DFT results

| crystal | system | functional | remark | result |
|---|---|---|---|---|
| amorphous In-Ga mixed oxide with a molar In-to-Ga ratio of 1:2 | O atom (bonded to 3 Ga; 2.39 Å from the defect) at interstitial H (charge -1; as H on metal; nearest metals Ga at 1.6 Å, Ga at 2.2 Å, Ga at 2.6 Å, In at 2.8 Å and Ga at 3.1 Å) | HSE06 on r²SCAN geometries | such values missed their lab check; a learned potential made the glass; usually not the lowest form at this charge | electric quadrupole coupling constant C_Q of the O-17 nucleus 5.02 MHz |
| amorphous Ga-Zn mixed oxide with a molar Ga-to-Zn ratio of 5:1 | O atom (bonded to 3 Ga at 1.88 to 1.96 Å), quenched structure 5, no defects | r2SCAN | such values missed their lab check; a learned potential made the glass | electric quadrupole coupling constant C_Q of the O-17 nucleus 5.84 MHz; asymmetry parameter η of the electric field gradient tensor 0.25 |
| amorphous In-Ga-Zn oxide (In:Ga:Zn = 3:2:1) | O atom (bonded to 1 In, 1 Ga and 1 Zn; 2.46 Å from the defect) at an O vacancy (charge +2; the missing O was bonded to 1 In, 2 Ga and 1 Zn; nearest metals In at 2.3 Å, Ga at 2.3 Å, Ga at 2.4 Å, Zn at 2.9 Å and Ga at 3.0 Å) | LAK on r²SCAN geometries | such values missed their lab check; a learned potential made the glass | electric quadrupole coupling constant C_Q of the O-17 nucleus 4.79 MHz |
| amorphous In-Zn mixed oxide with a molar In-to-Zn ratio of 2:1 | O atom (bonded to 3 In at 2.04 to 2.12 Å), quenched structure 6, no defects | HSE06 on r²SCAN geometries | such values missed their lab check; a learned potential made the glass | electric quadrupole coupling constant C_Q of the O-17 nucleus 5.42 MHz |
| amorphous In-Ga mixed oxide with a molar In-to-Ga ratio of 1:5 | O atom (bonded to 1 In and 3 Ga at 1.90 to 2.26 Å), quenched structure 7, no defects | r2SCAN | such values missed their lab check; a learned potential made the glass; the sign means little, as η is near 1 | electric quadrupole coupling constant C_Q of the O-17 nucleus -2.48 MHz; asymmetry parameter η of the electric field gradient tensor 0.94 |
| amorphous Ga-Zn oxide (Ga:Zn = 1:1) | O atom (bonded to 3 Ga and 1 Zn; 2.51 Å from the defect) at an O vacancy (charge 0; the missing O was bonded to 1 Ga and 3 Zn; nearest metals Zn at 1.6 Å, Zn at 1.6 Å, Zn at 1.9 Å, Ga at 2.2 Å and Ga at 3.2 Å) | r2SCAN | such values missed their lab check; a learned potential made the glass | electric quadrupole coupling constant C_Q of the O-17 nucleus 2.99 MHz; asymmetry parameter η of the electric field gradient tensor 0.52 |
| amorphous In-Zn mixed oxide with a molar In-to-Zn ratio of 5:1 | O atom (bonded to 3 In; 2.83 Å from the defect) at interstitial H (charge -1; as a hydroxyl; nearest metals Zn at 2.5 Å, Zn at 2.7 Å, In at 2.8 Å, In at 2.8 Å and In at 2.9 Å) | r2SCAN | such values missed their lab check; a learned potential made the glass; it may ionize in a larger cell; metals trap two of the electrons, and in HSE06 such forms are almost never as stable as charge +1 | electric quadrupole coupling constant C_Q of the O-17 nucleus 4.88 MHz; asymmetry parameter η of the electric field gradient tensor 0.13 |
| amorphous In-Ga oxide (In:Ga = 2:1) | O atom (bonded to 4 In; 3.26 Å from the defect) at interstitial H (charge +1; as a hydroxyl; nearest metals In at 2.5 Å, In at 2.6 Å, In at 2.8 Å, Ga at 2.9 Å and In at 3.0 Å) | LAK on r²SCAN geometries | such values missed their lab check; a learned potential made the glass; includes a lasting rearrangement of the glass | electric quadrupole coupling constant C_Q of the O-17 nucleus 1.25 MHz |
| amorphous In-Ga-Zn oxide (In:Ga:Zn = 1:2:1) | O atom (bonded to 3 In and 1 Ga at 1.97 to 2.24 Å), defect-free, quenched sample 8 | r2SCAN | such values missed their lab check; a learned potential made the glass | electric quadrupole coupling constant C_Q of the O-17 nucleus 2.10 MHz; asymmetry parameter η of the electric field gradient tensor 0.39 |
| amorphous Ga-Zn mixed oxide with a molar Ga-to-Zn ratio of 1:2 | O atom (bonded to 4 Zn; 2.94 Å from the defect) at an O vacancy (charge 0; the missing O was bonded to 1 Ga and 3 Zn; nearest metals Ga at 1.4 Å, Zn at 2.0 Å, Zn at 2.4 Å, Zn at 2.5 Å and Ga at 3.4 Å) | HSE06 on r²SCAN geometries | such values missed their lab check; a learned potential made the glass; includes a lasting rearrangement of the glass | electric quadrupole coupling constant C_Q of the O-17 nucleus 2.64 MHz |
| amorphous mixed oxide of indium, gallium and zinc in the atomic proportions 4:1:1 | O atom (bonded to 4 In; 3.28 Å from the defect) at an O vacancy holding one H (charge -1; as H on metal; the missing O was bonded to 3 In and 1 Zn; nearest metals In at 1.9 Å, Zn at 2.2 Å, In at 2.3 Å, In at 2.5 Å and Ga at 3.2 Å) | r2SCAN | such values missed their lab check; a learned potential made the glass; it may ionize in a larger cell; metals trap two of the electrons, and in HSE06 such forms are almost never as stable as charge +1 | electric quadrupole coupling constant C_Q of the O-17 nucleus 2.50 MHz; asymmetry parameter η of the electric field gradient tensor 0.57 |
| amorphous In-Zn oxide (In:Zn = 1:2) | O atom (bonded to 3 In and 1 Zn; 3.05 Å from the defect) at an O vacancy holding two H (charge 0; as two H on metals; the missing O was bonded to 2 In and 2 Zn; nearest metals In at 2.1 Å, Zn at 2.2 Å, Zn at 2.4 Å, In at 2.8 Å and Zn at 3.0 Å) | LAK on r²SCAN geometries | such values missed their lab check; a learned potential made the glass; includes a lasting rearrangement of the glass | electric quadrupole coupling constant C_Q of the O-17 nucleus -2.67 MHz |
| amorphous In-Ga-Zn oxide (In:Ga:Zn = 10:1:1) | O atom (bonded to 3 In at 2.02 to 2.19 Å), defect-free, quenched sample 5 | HSE06 on r²SCAN geometries | such values missed their lab check; a learned potential made the glass | electric quadrupole coupling constant C_Q of the O-17 nucleus 5.17 MHz |
| amorphous Ga-Zn mixed oxide with a molar Ga-to-Zn ratio of 2:1 | O atom (bonded to 3 Ga; 2.76 Å from the defect) at an O vacancy (charge 0; the missing O was bonded to 2 Ga and 1 Zn; nearest metals Zn at 1.6 Å, Ga at 1.7 Å, Ga at 2.4 Å, Ga at 3.1 Å and Ga at 3.2 Å) | LAK on r²SCAN geometries | such values missed their lab check; a learned potential made the glass | electric quadrupole coupling constant C_Q of the O-17 nucleus 6.14 MHz |
| amorphous In-Ga-Zn oxide (In:Ga:Zn = 1:4:1) | O atom (bonded to 1 In, 1 Ga and 1 Zn; 2.98 Å from the defect) at an O vacancy holding one H (charge -1; as H on metal; the missing O was bonded to 1 In, 1 Ga and 1 Zn; nearest metals Ga at 1.5 Å, In at 1.8 Å, Zn at 2.3 Å, In at 3.4 Å and Ga at 3.6 Å) | LAK on r²SCAN geometries | such values missed their lab check; a learned potential made the glass; metals trap two of the electrons, and in HSE06 such forms are almost never as stable as charge +1 | electric quadrupole coupling constant C_Q of the O-17 nucleus 4.43 MHz |
| amorphous mixed oxide of indium, gallium and zinc in the atomic proportions 2:1:3 | O atom (bonded to 3 In; 3.17 Å from the defect) at an O vacancy holding one H (charge +1; as H on metal; the missing O was bonded to 2 In and 2 Zn; nearest metals Zn at 2.0 Å, In at 2.1 Å, In at 2.4 Å, Zn at 2.5 Å and Zn at 3.5 Å) | HSE06 on r²SCAN geometries | such values missed their lab check; a learned potential made the glass | electric quadrupole coupling constant C_Q of the O-17 nucleus 5.61 MHz |
| amorphous mixed oxide of indium, gallium and zinc in the atomic proportions 3:1:1 | O atom (bonded to 3 In and 1 Ga; 3.56 Å from the defect) at interstitial H (charge +1; as a hydroxyl; nearest metals Ga at 2.4 Å, In at 2.6 Å, Ga at 2.6 Å, In at 2.9 Å and In at 2.9 Å) | HSE06 on r²SCAN geometries | such values missed their lab check; a learned potential made the glass | electric quadrupole coupling constant C_Q of the O-17 nucleus 4.14 MHz |
| amorphous In-Ga-Zn oxide (In:Ga:Zn = 2:3:1) | O atom (bonded to 2 In and 1 Ga; 3.78 Å from the defect) at interstitial H (charge +1; as a hydroxyl; nearest metals Ga at 2.4 Å, Ga at 2.5 Å, In at 2.7 Å, Ga at 2.9 Å and Ga at 3.0 Å) | HSE06 on r²SCAN geometries | such values missed their lab check; a learned potential made the glass | electric quadrupole coupling constant C_Q of the O-17 nucleus 6.47 MHz |
| amorphous Ga-Zn oxide (Ga:Zn = 1:5) | O atom (bonded to 4 Zn; 3.32 Å from the defect) at interstitial H (charge -1; as a hydroxyl; nearest metals Zn at 2.3 Å, Zn at 2.3 Å, Zn at 2.4 Å, Zn at 2.6 Å and Zn at 2.9 Å) | LAK on r²SCAN geometries | such values missed their lab check; a learned potential made the glass; it may ionize in a larger cell; metals trap two of the electrons, and in HSE06 such forms are almost never as stable as charge +1; includes a lasting rearrangement of the glass | electric quadrupole coupling constant C_Q of the O-17 nucleus 1.70 MHz |
| amorphous In-Zn mixed oxide with a molar In-to-Zn ratio of 1:1 | O atom (bonded to 3 In and 1 Zn; 2.98 Å from the defect) at interstitial H (charge -1; as H on metal; nearest metals Zn at 1.6 Å, In at 2.0 Å, In at 2.7 Å, Zn at 2.7 Å and Zn at 2.8 Å) | r2SCAN | such values missed their lab check; a learned potential made the glass; usually not the lowest form at this charge; includes a lasting rearrangement of the glass | electric quadrupole coupling constant C_Q of the O-17 nucleus -2.23 MHz; asymmetry parameter η of the electric field gradient tensor 0.67 |
| amorphous InGaZnO4 (cooled at 3 K/ps) | O atom (bonded to 1 In, 2 Ga and 1 Zn; 3.80 Å from the defect) at an O vacancy (charge +2; the missing O was bonded to 1 In and 1 Ga; nearest metals In at 2.3 Å, Zn at 2.9 Å, Ga at 3.1 Å, In at 3.2 Å and In at 3.3 Å) | HSE06 on r²SCAN geometries | such values missed their lab check; a learned potential made the glass; includes a lasting rearrangement of the glass | electric quadrupole coupling constant C_Q of the O-17 nucleus -1.93 MHz |
| amorphous In-Zn oxide (In:Zn = 1:5) | O atom (bonded to 4 Zn; 2.78 Å from the defect) at an O vacancy with one H 2.3 Å away (charge -1; as H on metal; the missing O was bonded to 1 In and 4 Zn; the metals nearest to the vacant site are Zn at 1.5 Å, Zn at 1.7 Å, Zn at 2.0 Å, Zn at 2.4 Å and In at 2.4 Å) | LAK on r²SCAN geometries | such values missed their lab check; a learned potential made the glass; it may ionize in a larger cell; metals trap two of the electrons, and in HSE06 such forms are almost never as stable as charge +1 | electric quadrupole coupling constant C_Q of the O-17 nucleus 3.62 MHz |
| am-Ga2O3 | O atom (bonded to 3 Ga; 3.87 Å from the defect) at interstitial H (charge -1; as H on metal; nearest metals Ga at 1.6 Å, Ga at 2.0 Å, Ga at 2.7 Å, Ga at 2.9 Å and Ga at 2.9 Å) | HSE06 on r²SCAN geometries | such values missed their lab check; a learned potential made the glass; usually not the lowest form at this charge | electric quadrupole coupling constant C_Q of the O-17 nucleus 4.45 MHz |
| amorphous mixed oxide of indium, gallium and zinc in the atomic proportions 2:1:2 | O atom (bonded to 4 Zn at 1.94 to 2.02 Å), quenched structure 5, no defects | HSE06 on r²SCAN geometries | such values missed their lab check; a learned potential made the glass | electric quadrupole coupling constant C_Q of the O-17 nucleus -1.97 MHz |